First-principles data

| Formula | Symmetry | Case | Functional | Remark | Result |
|---|---|---|---|---|---|
| Ti4Co3Pd | R-3m | (11-20) facet, 4.2 Å thick | MACE-MPA-0 (machine-learned potential) | - | surface energy γ 1.6 J m⁻² |
| Fe5Pt4Ni7 | Pmmm | Zn substituting for Ni (site 1 of 5), 14.3% Zn | HSE06 | - | electronic DOS in a window of about ±0.4 eV centered on the Fermi energy 0.250 states/eV per atom; DOS spin polarization near EF -39.43 %; cell spin magnetic moment 22.71 μ_B; largest local spin magnetic moment μ_spin 3.579 μ_B |
| Li2MgZrSeS3 | Pm | - | PET-MAD-S 1.6 (machine-learned potential) | - | shear sound speed (polycrystalline) 3.171 km s⁻¹; Debye temperature from elastic constants 394.9 K |
| Ta2Pd | P4/nmm | neutral B interstitial, 24-atom cell | r2SCAN+SOC | - | electronic DOS in a window of about ±0.4 eV centered on the Fermi energy 0.725 states/eV per atom |
| BaPdZnAl | R3m | (11-20) facet, 4.4 Å thick | GGA-PBEsol | - | surface energy γ 0.9 J m⁻² |
| Sc6CN2 | - | slab cut parallel to the (100) plane, ~14 Å thick, indexed on the ordered crystal's axes | GGA-PBEsol | - | electronic DOS in a window of about ±0.2 eV centered on the Fermi energy 0.716 states/eV per atom |
| La2Co2PbGe3Si2 | C2 | - | MACE-MPA-0 (machine-learned potential) | - | cell volume per atom 19 Å³ per atom |
| PdAuCuSn2 | - | slab cut parallel to the (11-20) plane, ~9 Å thick, indexed on the ordered crystal's axes, outermost Sn replaced by Bi | HSEsol | - | theoretical electronic band gap 0.0 eV |
| GaBNP | C2/m | sheet, 3 layers | HSE06+D3 | - | electron affinity χ 3.7 eV |
| V2GeO6 | C2/m | (1 0 0) facet, 6.9 Å thick | HSE06 | - | total magnetic moment per atom 0.2 Bohr magnetons per atom |
| Cs2CuAgO2 | Fmmm | - | vdW-DF3-opt1 | - | cell volume per atom 25 Å³ per atom |
| Zr2TaSe6 | - | neutral missing zirconium atom in a sheet, simulation box of 36 atoms | LDA | - | electronic DOS in a window of about ±0.4 eV centered on the Fermi energy 0.177 states/eV per atom |
| Ti4Zn | I4/mmm | neutral missing titanium atom (next to 8 Ti and 4 Zn), 25-atom supercell, Ti-rich conditions | GGA-PBEsol | - | formation enthalpy 2.0 eV |
| YNi4GaAl2 | R-3m | (11-20) facet, 10.0 Å thick | HSE06 | - | work function Φ 4.4 eV |
| Mg2Sc2MnS6 | C2/m | - | GGA-PBEsol | doubtful: the gap is so narrow that the bands may be inverted | CBM effective mass 0.53 m₀ |
| MgZn3Sn2SO7 | Cm | close dopant pair | PBEsol+D3(BJ) | doubtful: it includes the strain energy of another functional's geometry | E_int of the pair (< 0 for attraction) 0.086 eV |
| TiAuAl2 | P4/mmm | neutral missing gold atom, simulation box of 32 atoms | r²SCAN | - | electronic DOS in a window of about ±0.4 eV centered on the Fermi energy 0.513 states/eV per atom |
| LaBiO3 | R-3 | (10-11) surface, 10.2 Å film | GGA-PBEsol | - | electron affinity χ 3.0 eV |
| CuGaBr4 | I-4 | gallium-site tin, 20% Sn substitution | HSE06 | - | theoretical widest DOS gap near the Fermi level EF 1.694 eV; theoretical ε(lowest unoccupied) − ε(highest occupied) 0.869 eV; cell spin magnetic moment 1 μ_B; largest local spin magnetic moment μ_spin 0.198 μ_B |
| AgCuFe2O4 | P-6m2 | silver-site gold, 1-in-4 replacement | r2SCAN+rVV10 | - | cell spin magnetic moment 40 μ_B; largest local spin magnetic moment μ_spin 4.052 μ_B |
| Ni5Sn | R32 | neutral tin on the nickel site (next to 10 Ni and 2 Sn), 24-atom supercell, Ni-rich conditions | r²SCAN | - | formation enthalpy 0.4 eV |
| Ti4P3 | I-43d | neutral missing titanium atom, 28-atom supercell, P-rich conditions | GGA-PBEsol | - | formation enthalpy 0.1 eV |
| Rh2Ga5 | P-1 | neutral missing rhodium atom, simulation box of 28 atoms | HSE06 | - | electronic DOS in a window of about ±0.4 eV centered on the Fermi energy 0.207 states/eV per atom |
| SrYCuSeTe2 | Cmcm | - | vdW-DF3-opt2 | doubtful: it includes the strain energy of another functional's geometry | formation energy -1.4 eV/atom |
| TiCo2Al2 | R3m | (11-20) facet, 8.2 Å thick | BLYP | doubtful: the cells may differ in a second way, such as a distortion that only some of them made, so their differences needn't come from the stated change | electronic DOS in a window of about ±0.2 eV centered on the Fermi energy 0.990 states/eV per atom; DOS spin polarization near EF -10.27 %; largest local spin magnetic moment μ_spin 0.868 μ_B |
| SrSb2Se4 | Fdd2 | neutral Sr vacancy, 28-atom cell, from the pure elements | r²SCAN | doubtful | formation enthalpy 5.3 eV |
| MoCo3Si5 | P3m1 | (11-20) facet, 5.7 Å thick | HISS | - | work function Φ 4.9 eV |
| NiAs-type VS | - | - | WC | - | electronic DOS in a window of about ±0.4 eV centered on the Fermi energy 0.799 states/eV per atom |
| ordered HgSe0.2Te0.8 | Cm | mercury-site gold (site 5 of 5), 1-in-15 replacement | r²SCAN | - | cell parameter a 7.934 angstrom; lattice parameter b 4.581 angstrom; c-axis lattice parameter 18.83 angstrom; mean distance between the dopant and its 4 nearest neighbours 2.709 angstrom; lattice volume change on a per-atom basis -1.366 % |
| Ba4N2F | R-3m | nitrogen-site arsenic, 1-in-8 replacement | r²SCAN | - | substitution energy E_sub -0.3 eV |
| ZnGaNO | Pmc2_1 | (0 1 0) facet, 11.2 Å thick | SevenNet-0 (machine-learned potential) | - | surface energy γ 1.2 J m⁻² |
| Sn8Te5S3 | Cm | - | GLLB-SC | - | theoretical electronic band gap 0.9 eV |